DFT results

- Pd₃Pt₆Ag (P3̄m1, No. 164): r²SCAN (remark: metallic, and in good metals electrons carry most of the heat) bulk over shear modulus 3.89, longitudinal sound speed 4.11 km/s, transverse sound speed 1.80 km/s, mean sound speed 2.03 km/s, Debye temperature 243 K, minimum lattice thermal conductivity 0.69 W/(m K)
- Eu3WO6(BO3) (P63), 151Eu Mössbauer spectrum: r²SCAN isomer shift against EuF3 (Eu) 0.9 mm/s
- Nb₂VIr (Ama2, No. 40): r²SCAN energy of formation -0.5 eV/atom
- Zn₂GaTaN₄ (Pmn2₁, No. 31): r²SCAN elastic constant (C11) 295 GPa, elastic constant (C12) 129 GPa, elastic constant (C13) 115 GPa, elastic constant (C22) 267 GPa, elastic constant (C23) 112 GPa, elastic constant (C33) 279 GPa
- VPd2Ag (P4/mmm): r²SCAN (remark: metallic, and in good metals electrons carry most of the heat) electronic thermal conductivity by Wiedemann Franz at 300 K (PBEsol) 36 W/(m K), bulk over shear modulus 2.78, longitudinal sound speed 4.61 km/s, transverse sound speed 2.27 km/s, mean sound speed 2.55 km/s, Debye temperature 306 K, minimum lattice thermal conductivity 0.83 W/(m K)
- Cu5Au4 (I4/mmm): r²SCAN states at the Fermi level per eV per atom of its element (Cu 3d) 0.094, states at the Fermi level per eV per atom of its element (Au 5d) 0.082
- RaBi₂Nb₂O₉ (Fmm2, No. 42): r²SCAN volume 15 Å³/atom
- Sr₂HfPd₃Sb₄ (P4̄m2, No. 115): r²SCAN permittivity at 633 nm (ε1) 4.0, permittivity at 633 nm (ε2) 12
- Cd₂OS (Cmc2₁, No. 36): r²SCAN electron mass (along c) 0.13 m_e, electron mass (along a) 0.13 m_e, electron mass (along b) 0.14 m_e
- PbBi₄Te₇ (P3̄m1, No. 164): HSE computed band gap 0.9 eV; vs experiment: band gap = 0.2 eV
- Cu₅(SeO₃)₄Cl₂ (P2₁/c, No. 14): r2SCAN shifted to the HSE06 gap onset of direct absorption at 1 per μm 3.42 eV, computed onset above band gap 0.03 eV, onset of direct absorption at 10 per μm 3.58 eV, direct absorption at 589 nm 0.00 per μm, efficiency of an ideal solar cell 0.5 μm thick by direct absorption 1.6 %
- C₇H₆K₃N₃O₄PbS₃ (P2₁/m, No. 11): r2SCAN+rVV10 shifted to the HSE06 gap onset of direct absorption at 1 per μm 4.78 eV, computed onset above band gap 0.06 eV, onset of direct absorption at 10 per μm 5.06 eV, direct absorption at 589 nm 0.00 per μm, efficiency of an ideal solar cell 0.5 μm thick by direct absorption 0.0 %
- Zr₄Co₃Rh (R3̄m, No. 166): r²SCAN absorption of a small sphere in water (400 to 700 nm) 12 μm²/μm³, absorption of a small sphere in water (700 to 1350 nm) 6.9 μm²/μm³
- RuAl₃ (Cmcm, No. 63): r²SCAN states at the Fermi level per eV per atom of its element (Ru 4d) 0.52, states at the Fermi level per eV per atom of its element (Al 3p) 0.24
- KCuP3O9 (P1): r2SCAN+U quadrupole coupling size (Cu) 151 MHz, highest NQR line (Cu) 75.7 MHz
- MnPdAu₂ (P4/mmm, No. 123): r²SCAN colour CIELAB (L*) 81, colour CIELAB (a*) 4, colour CIELAB (b*) 0.00, colour CIELAB (C*) 4